When vacancy-mediated migration of In in NbC (niobium carbide) in No. 225 (substitutional on the C site, paired with V_C) is calculated with PBEsol on r2SCAN geometries (remark: not checked against measurements; the ideal crystal is unstable in this method; activation energies built on it missed their lab check), the barrier to long-range 3D migration is 2.75 eV and the highest transition-state energy among the impurity hops, referenced to the ground-state impurity–vacancy complex is 2.53 eV.
When diffusion of the pair of substitutional Si and a vacancy on Ta sites along the (11-22) twin boundary in WC-type TaN is calculated with PBEsol (remark: not checked against measurements), the energy barrier to migration along [1-100] is 3.07 eV and the energy barrier to migration along [11-2-3] is 2.62 eV.
When Si_Mo–V_Mo defect complex in MoSi2 (molybdenum disilicide) in No. 139 is calculated with RPBE (remark: the same calculation in r2SCAN missed its lab check on diffusion in compounds; a lower path may exist), the migration barrier in the basal plane is 4.01 eV, the basal-plane migration barrier relative to the lowest metastable state on the path is 3.75 eV and the migration barrier along c is 6.01 eV.
We ran PBEsol on r2SCAN geometries on Co migration by the interstitial mechanism in Pd2Si in P-62m (remark: not checked against measurements; the whole cell distorts, so it may depend on the cell's size) and found that its barrier to long-range 3D migration is 1.87 eV and its solution energy at the highest saddle point, relative to bulk Co is 3.12 eV.
When vacancy-mediated migration of Ru in HfC (hafnium carbide) in No. 225 (substitutional on the C site, paired with V_C) is calculated with RPBE on r2SCAN geometries (remark: not checked against measurements; activation energies built on it missed their lab check), the barrier to long-range 3D migration is 2.49 eV and the highest transition-state energy among the impurity hops, referenced to the ground-state impurity–vacancy complex is 0.41 eV.
We ran r2SCAN on Ti migration by the interstitial mechanism in Ta4N3 in I4/mmm (vacancy-ordered rock-salt structure) (remark: not checked against measurements; the ideal crystal is unstable in this method) and found that its barrier to migration parallel to the (001) plane is 2.62 eV, its barrier to long-range 3D migration is 2.64 eV and its solution energy at the highest saddle point, relative to bulk Ti is 9.50 eV.
We ran optB86b-vdW on r2SCAN geometries on vacancy-mediated migration of Pd in AuAl2 (purple plague) in No. 225 (substitutional on the Al site, paired with V_Al) (remark: not checked against measurements; activation energies built on it missed their lab check) and found that its barrier to long-range 3D migration is 1.15 eV and its highest transition-state energy among the impurity hops, referenced to the ground-state impurity–vacancy complex is 1.15 eV.
We ran r2SCAN on vacancy-mediated migration of Mo in Al (aluminum) in No. 225 (substitutional on the Al site, paired with V_Al) (remark: not checked against measurements) and found that its barrier to long-range 3D migration is 2.40 eV, its highest transition-state energy among the impurity hops, referenced to the ground-state impurity–vacancy complex is 2.40 eV and its vacancy–solute binding energy, positive for attraction is -0.04 eV.
We ran r2SCAN on migration of the In_Ta–V_Ta pair in cubic tantalum carbide (path: the lowest for long-range travel) (remark: not checked against measurements) and found that its diffusion barrier is 5.24 eV.
When vacancy-mediated migration of Be in Mo3Si (trimolybdenum silicide) in No. 223 (substitutional on the Mo site, paired with V_Mo) is calculated with RPBE on r2SCAN geometries (remark: not checked against measurements; an upper bound; activation energies built on it missed their lab check), the barrier to long-range 3D migration is 1.32 eV and the highest transition-state energy among the impurity hops, referenced to the ground-state impurity–vacancy complex is 0.39 eV.
When V migration by the interstitial mechanism in TaSi2 in P6222 is calculated with RPBE on r2SCAN geometries (remark: not checked against measurements), the barrier to long-range 3D migration is 1.46 eV and the solution energy at the highest saddle point, relative to bulk V is 4.92 eV.
We ran RPBE on diffusion of the interstitial H along the coincidence interface of tetragonal MoSi2(110) with Ta-terminated WC-type TaN(0001) (surface cell ratio 4:9, misorientation 0.1°, ε1 = 2.8% and ε2 = 2.5% in TaN) (remark: the same calculation in r2SCAN missed its lab check; an idealized interface) and found that its energy barrier to migration along [-111] is 0.63 eV, its in-plane migration barrier perpendicular to [-111] is 0.63 eV, its excess migration barrier over bulk for the easiest direction is 0.27 eV and its migration barrier in the easiest direction minus the bulk's, plus the segregation energy is -0.74 eV.
We ran r2SCAN on vacancy-mediated migration of Rh in AlNTi2 in No. 194 (substitutional on the Al site, paired with V_Al) (remark: not checked against measurements; activation energies built on it missed their lab check) and found that its barrier to migration parallel to the (001) plane is 0.88 eV and its highest transition-state energy among the impurity hops, referenced to the ground-state impurity–vacancy complex is 0.81 eV.
When vacancy-mediated migration of Ca in IrO2 (iridium oxide) in No. 136 (substitutional on the Ir site, paired with V_Ir) is calculated with optB86b-vdW on r2SCAN geometries (remark: not checked against measurements; a structure wasn't relaxed in its final electronic state; activation energies built on it missed their lab check), the barrier to long-range 3D migration is 4.44 eV and the highest transition-state energy among the impurity hops, referenced to the ground-state impurity–vacancy complex is 1.82 eV.
We ran PBEsol on diffusion of the interstitial B along the Σ5 (310)[001] symmetric tilt grain boundary in fluorite NiSi2 (remark: not checked against measurements; a path might leave an antisite behind) and found that its energy barrier to migration along [1-30] is 1.88 eV.
When interstitial Nb (Nb_i) diffusion in TiSi2 (titanium disilicide) in No. 63 (axes a < c < b) is calculated with r2SCAN (remark: not checked against measurements), the barrier to migration parallel to the (010) plane is 1.86 eV, the barrier to long-range 3D migration is 3.27 eV, the solution energy at the highest saddle point, relative to bulk Nb is 6.25 eV, the energy cost of the true interstitial over the most stable form, where it replaces a host atom on its site is 0.86 eV and the migration barrier for purely interstitial diffusion, without occupying a host lattice site is 2.47 eV.
When interstitial Mg (Mg_i) diffusion in AlCTa2 in No. 194 is calculated with PBEsol on r2SCAN geometries (remark: not checked against measurements), the barrier to migration parallel to the (001) plane is 0.43 eV, the upper bound on the migration barrier for three-dimensional diffusion is 8.77 eV and the solution energy at the highest saddle point, relative to bulk Mg is 3.41 eV.
We ran PBEsol on r2SCAN geometries on interstitial Sb (Sb_i) diffusion in TiN (titanium nitride) in No. 225 (remark: not checked against measurements) and found that its barrier to long-range 3D migration is 2.80 eV, its solution energy at the highest saddle point, relative to bulk Sb is 17.03 eV, its energy cost of the true interstitial over the most stable form, where it replaces a host atom on its site is 1.86 eV and its migration barrier for purely interstitial diffusion, without occupying a host lattice site is 1.16 eV.
We ran PBEsol on r2SCAN geometries on interstitial Cr (Cr_i) diffusion in TiB2 (titanium diboride) in No. 191 (remark: not checked against measurements) and found that its barrier to migration parallel to the (001) plane is 0.65 eV and its barrier to long-range 3D migration is 2.33 eV.
When diffusion of the interstitial C along the coincidence interface of Al3Sc(111) with Ru(0001) (near-coincidence match 3:13, rotated through 16.1°, Ru layer strained in plane by 2.7% and 2.7%) is calculated with PBEsol (remark: the same calculation in r2SCAN missed its lab check; an idealized interface), the energy barrier to migration along [10-1] is 1.63 eV, the energy barrier to migration along [-12-1] is 1.63 eV, the excess migration barrier over bulk for the easiest direction is -0.28 eV and the migration barrier in the easiest direction minus the bulk's, plus the segregation energy is -0.93 eV.
We ran PBEsol on r2SCAN geometries on vacancy-mediated migration of Be in HfN (hafnium nitride) in No. 225 (substitutional on the N site, paired with V_N) (remark: not checked against measurements; activation energies built on it missed their lab check) and found that its barrier to long-range 3D migration is 4.02 eV and its highest transition-state energy among the impurity hops, referenced to the ground-state impurity–vacancy complex is 4.02 eV.
When vacancy-mediated migration of Au in AlSc in No. 221 (substitutional on the Sc site, paired with V_Sc) is calculated with r2SCAN (remark: not checked against measurements; the whole cell distorts, so it may depend on the cell's size; an upper bound; activation energies built on it missed their lab check), the barrier to long-range 3D migration is 1.27 eV and the highest transition-state energy among the impurity hops, referenced to the ground-state impurity–vacancy complex is 0.83 eV.
When diffusion of the interstitial O in bulk MnP-type NiSi is calculated with PBEsol (remark: not checked against measurements; some host atoms leave their sites in the lowest form), the migration barrier Em is 0.55 eV.
When vacancy-mediated migration of In in RuTi in No. 221 (substitutional on the Ru site, paired with V_Ru) is calculated with optB86b-vdW on r2SCAN geometries (remark: not checked against measurements; a structure wasn't relaxed in its final electronic state; an upper bound; activation energies built on it missed their lab check), the barrier to long-range 3D migration is 3.95 eV and the highest transition-state energy among the impurity hops, referenced to the ground-state impurity–vacancy complex is 1.35 eV.